{"compound": "La2Hf3N6", "space_group": "C2/m", "system": "(10-1) surface", "method": "DFT (r2SCAN)", "ionization potential (IP) [eV]": 3.4}
{"compound": "Ba3SrSn2RuO10", "space_group": "#36", "system": "(010) surface plane", "method": "DFT (r2SCAN)", "ionization potential (IP) [eV]": 2.8}
{"compound": "NaNi2AlO6", "space_group": "#10", "system": "(001) surface plane, without spin polarization", "method": "r²SCAN+U+rVV10", "ionization potential (IP) [eV]": 6.8}
{"compound": "Ga2Ge2S5", "space_group": "Pna21", "system": "(010) surface", "method": "DFT (r2SCAN)", "ionization potential (IP) [eV]": 5.9}
{"compound": "bismuth germanate", "space_group": "#220", "system": "(110) surface plane", "method": "DFT (r2SCAN)", "ionization potential (IP) [eV]": 6.6}
{"compound": "rock-salt calcium oxide", "system": "(100) surface plane", "method": "DFT (r2SCAN)", "ionization potential (IP) [eV]": 4.2}
{"compound": "Sm(CN2)Cl", "space_group": "P21/m", "system": "(001) surface", "method": "DFT (r2SCAN)", "remark": "4f levels left out", "ionization potential (IP) [eV]": 7.8}
{"compound": "germanium-I", "system": "(100) surface plane", "method": "DFT (r2SCAN)", "ionization potential (IP) [eV]": 4.8, "measured": "Ge (Fd-3m): ionisation energy 4.9 eV (sum of gap and electron affinity)"}
{"compound": "Ca3C3Se", "space_group": "#187", "system": "(11-22) surface plane", "method": "DFT (r2SCAN)", "ionization potential (IP) [eV]": 2.8}
{"compound": "AgPt2Se4", "space_group": "#10", "system": "(11-1) surface plane", "method": "DFT (r2SCAN)", "ionization potential (IP) [eV]": 5.4}
{"compound": "keatite (silica)", "space_group": "#96", "system": "(101) surface plane", "method": "DFT (r2SCAN)", "ionization potential (IP) [eV]": 7.0, "measured": "SiO2 (amorphous): ionisation energy 9.4 eV"}
{"compound": "KNbO2", "space_group": "P-6m2", "system": "(0001) surface", "method": "DFT (r2SCAN)", "ionization potential (IP) [eV]": 2.7}
{"compound": "scheelite-type hafnium silicate", "space_group": "#88", "system": "(001) surface plane", "method": "DFT (r2SCAN)", "ionization potential (IP) [eV]": 7.8}
{"compound": "Y7As3Se6", "space_group": "#12", "system": "(100) surface plane", "method": "r²SCAN+rVV10", "ionization potential (IP) [eV]": 4.6}
{"compound": "bismuth vanadate", "space_group": "#81", "system": "(001) surface plane", "method": "DFT (r2SCAN)", "ionization potential (IP) [eV]": 7.5}
{"compound": "AgBi2TaO4(TeO3)2", "space_group": "#2", "system": "(110) surface plane", "method": "DFT (r2SCAN)", "ionization potential (IP) [eV]": 5.5}
{"compound": "Hg3ZnS4", "space_group": "#121", "system": "(001) surface plane", "method": "DFT (r2SCAN)", "ionization potential (IP) [eV]": 5.8}
{"compound": "aluminum phosphide", "space_group": "#55", "system": "(010) surface plane", "method": "DFT (r2SCAN)", "ionization potential (IP) [eV]": 5.3}
{"compound": "Li2MgCl4", "space_group": "#227", "system": "(100) surface plane", "method": "r²SCAN+rVV10", "ionization potential (IP) [eV]": 8.1}
{"compound": "MgZnS2", "space_group": "#33", "system": "(110) surface plane", "method": "DFT (r2SCAN)", "ionization potential (IP) [eV]": 6.7}
{"compound": "Hf2N2IBr", "space_group": "#11", "system": "(001) surface plane", "method": "DFT (r2SCAN)", "ionization potential (IP) [eV]": 6.3}
{"compound": "LiAl2SbTe2", "space_group": "#36", "system": "(010) surface plane", "method": "r²SCAN+rVV10", "ionization potential (IP) [eV]": 5.0}
{"compound": "alpha-TeO2", "space_group": "P41212", "system": "(101) surface", "method": "DFT (r2SCAN)", "ionization potential (IP) [eV]": 6.3}
{"compound": "Al3SbTe3", "space_group": "#7", "system": "(010) surface plane", "method": "r²SCAN+rVV10", "ionization potential (IP) [eV]": 5.3}
{"compound": "LiTiSiO4", "space_group": "#62", "system": "(010) surface plane", "method": "DFT (r2SCAN)", "ionization potential (IP) [eV]": 3.6}
{"compound": "Ba7V4O17", "space_group": "#166", "system": "(01-12) surface plane", "method": "DFT (r2SCAN)", "ionization potential (IP) [eV]": 6.4}
{"compound": "Mg4ZnO5", "space_group": "#12", "system": "(31-2) surface plane", "method": "DFT (r2SCAN)", "ionization potential (IP) [eV]": 5.2}
{"compound": "6H-BN", "space_group": "P63mc", "system": "(11-20) surface", "method": "r²SCAN+rVV10", "ionization potential (IP) [eV]": 6.9}
{"compound": "BaCu7HgIn7O16", "space_group": "C2/m", "system": "(120) surface", "method": "DFT (r2SCAN)", "ionization potential (IP) [eV]": 4.5}
{"compound": "lithium calcium silicate", "space_group": "#121", "system": "(001) surface plane", "method": "DFT (r2SCAN)", "ionization potential (IP) [eV]": 5.1}
{"compound": "Sc2Hf3MoN6", "space_group": "C2/m", "system": "(10-1) surface", "method": "DFT (r2SCAN)", "ionization potential (IP) [eV]": 2.2}
{"compound": "Y4Ga2O9", "space_group": "P21/c", "system": "(20-1) surface", "method": "DFT (r2SCAN)", "ionization potential (IP) [eV]": 5.5}